Simulation summary

Task: estimate the r²SCAN+rVV10 result for PbInBaH in P3m1, trigonal.
Answer: effective mass of electrons 0.04 m_0